DFT results

With transition-state theory on rev-vdW-DF2//r2SCAN+rVV10, we obtain for the etch step (*Si)Si(OH)3 + H2O2(g) → *Si(OH) + Si(OH)4(g) (H2O2 breaking the last Si-Si back bond; once the site has reacted with 2 H2O) on Si(100)-(2×1) surface with every surface dimer terminated by one H per atom (1.18 nm² cell) (remark: r2SCAN+rVV10 missed its lab check on barriers; a lower path may exist) a common logarithm of the reaction frequency per free site in s⁻¹ at 25 °C, gas supplied at 1 Torr of -4.3, a common logarithm of the reaction frequency per free site in s⁻¹ at 250 °C, gas supplied at 1 Torr of -2.0, a common logarithm of the reaction frequency per free site in s⁻¹ at 600 °C, gas supplied at 1 Torr of -0.7, a log10 of the unimolecular rate constant in s⁻¹ at 25 °C, adsorbed state to transition state of -0.2, a log10 of the unimolecular rate constant in s⁻¹ at 250 °C, adsorbed state to transition state of 4.9 and a log10 of the unimolecular rate constant in s⁻¹ at 600 °C, adsorbed state to transition state of 7.6.
Calculations on the reaction O-SiH(NMe2)2* + N2O → O-Si(NMe2)2(OH)* + N2 (oxidant's insertion; following O-H* + SiH(NMe2)3 → O-SiH(NMe2)2* + HNMe2; the grafted Si is bonded to one O of the surface) on hydroxylated α-cristobalite SiO₂(101) with 4.9 single silanols per nm² (1.63 nm² cell) with transition-state theory on ωB97M-V//r2SCAN+rVV10 with a CCSD(T) cluster correction (remark: not checked against measurements) yield a log10 of the number of barrier crossings per second per free site from the gas at 1 Torr, 100 °C of -22.2, a log10 of the number of barrier crossings per second per free site from the gas at 1 Torr, 200 °C of -16.8, a log10 of the number of barrier crossings per second per free site from the gas at 1 Torr, 300 °C of -13.3, a log10 of the number of barrier crossings per second per free site from the gas at 1 Torr, 400 °C of -10.7, a log10 of the rate coefficient in s⁻¹ for crossing the barrier out of the adsorbed state at 100 °C of -17.0 and a log10 of the rate coefficient in s⁻¹ for crossing the barrier out of the adsorbed state at 200 °C of -10.8.